{"compound": "clean W(110) surface", "system": "reaction Mo(PhEt)2 → C16H19Mo* + H* (by C-H scission; Mo(PhEt)2 = bis(ethylbenzene)molybdenum) at a full inhibitor layer of bis(dimethylamino)dimethylsilane (bound by SiMe2(NMe2)2 → SiC4H12N* + C2H6N*; 1.3 per nm²), less one molecule per cell,, lateral cell area 1.48 nm², under 10 Pa of gas", "method": "transition-state theory on optB88-vdW//r2SCAN+rVV10", "remark": "not checked against measurements; a structure isn't fully relaxed; with estimated vibrations", "log10 of the reaction probability at 250 °C": 0.0}
{"compound": "H-terminated Si(100)-(2×1), one H per surface dimer atom", "system": "reaction Mo(C6H6)2 → Mo(C6H6)* + C6H6, lateral cell area 1.18 nm², under 10 Pa of gas", "method": "transition-state theory on rev-vdW-DF2//r2SCAN+rVV10", "remark": "this method missed its lab check on sticking probabilities; a lower path may exist; a structure isn't fully relaxed; other bonds change too; the saddle covers only part of the step", "log10 of the reaction probability at 250 °C": -13.5}
{"compound": "amorphous Al2O3 surface with an OH density of 7.2 nm⁻²", "system": "reaction O-H* + HfCp2Cl2 → O-Hf(C5H5)2Cl* + HCl (HfCp2Cl2 = dichlorobis(cyclopentadienyl)hafnium), lateral cell area 1.11 nm², under 10 Pa of gas", "method": "transition-state theory on optB88-vdW//r2SCAN+rVV10", "remark": "r2SCAN+rVV10 missed its lab check on sticking probabilities; no saddle was found; one patch of a glass that a learned potential made; the slab has a lower form; with estimated vibrations", "log10 of the reaction probability at 250 °C": 0.0}
{"compound": "β-Si3N4(0001) with surface group densities of 6.0 nm⁻² (OH) and 6.0 nm⁻² (NH)", "system": "reaction O-H* + Hf(NEtMe)4 → O-Hf(NEtMe)3* + HNEtMe (Hf(NEtMe)4 = tetrakis(ethylmethylamido)hafnium), lateral cell area 1.50 nm², under 10 Pa of gas", "method": "transition-state theory on HSE06-D3(BJ)//r2SCAN+rVV10", "remark": "r2SCAN+rVV10 missed its lab check on sticking probabilities; an upper limit; no saddle was found; the slab has a lower form", "log10 of the reaction probability at 250 °C": 0.0}
{"compound": "clean Mo(110) surface", "system": "reaction MoCl5 → MoCl4* + Cl* at a full inhibitor layer of p-toluidine (bound by toluidine → C7H8N* + ½ H2; 2.0 per nm²), less one molecule per cell,, lateral cell area 1.54 nm², under 10 Pa of gas", "method": "transition-state theory on rev-vdW-DF2//r2SCAN+rVV10", "remark": "not checked against measurements; an upper limit; with estimated vibrations", "log10 of the reaction probability at 400 °C": 0.0}
{"compound": "the gas-phase protolysis MoOCl4 + CH3OH → MoO(CH3O)Cl3 + HCl", "method": "transition-state theory with Eckart tunneling on ωB97M-V//ωB97X-D3(BJ)", "remark": "this method missed its lab check on rates", "log10 of the per-collision reaction probability at 100 °C in the high-pressure limit": -5.6, "log10 of the per-collision reaction probability at 200 °C in the high-pressure limit": -5.4, "log10 of the per-collision reaction probability at 300 °C in the high-pressure limit": -5.3, "log10 of the per-collision reaction probability at 400 °C in the high-pressure limit": -5.2}
{"compound": "bare TiN(100)", "system": "reaction Ru(EtCp)2 → C14H17Ru* + H* (by C-H scission, on the surface's metal atoms; Ru(EtCp)2 = bis(ethylcyclopentadienyl)ruthenium) at a full inhibitor layer of hexanethiol (bound by HexSH → C6H13S* + ½ H2; 5.6 per nm²), 1.78 nm² cell, gas at 10 Pa", "method": "transition-state theory on rev-vdW-DF2//r2SCAN+rVV10", "remark": "not checked against measurements; from a constrained structure, not a true saddle; with estimated vibrations", "log10 of the reaction probability at 250 °C": -69.6}
{"compound": "amorphous SiO2 surface with an OH density of 4.1 nm⁻²", "system": "reaction O-H* + AlMe2(OiPr) → O-AlMe2* + iPrOH (AlMe2(OiPr) = isopropoxodimethylaluminium), lateral cell area 1.45 nm², under 10 Pa of gas", "method": "transition-state theory on optB88-vdW//r2SCAN+rVV10", "remark": "r2SCAN+rVV10 missed its lab check on sticking probabilities; an upper limit; no saddle was found; one patch of a glass that a learned potential made; the slab has a lower form", "log10 of the reaction probability at 250 °C": 0.0}
{"compound": "gas-phase ligand exchange Pt(MeCp)(CH3)3 + Al(CH3)2Cl → Pt(MeCp)(CH3)2Cl + Al(CH3)3", "method": "transition-state theory with Eckart tunneling on ωB97M-V//ωB97X-D3(BJ)", "remark": "not checked against measurements", "log10 of the per-collision reaction probability at 100 °C in the high-pressure limit": -18.8, "log10 of the per-collision reaction probability at 200 °C in the high-pressure limit": -16.3, "log10 of the per-collision reaction probability at 300 °C in the high-pressure limit": -14.5, "log10 of the per-collision reaction probability at 400 °C in the high-pressure limit": -13.3}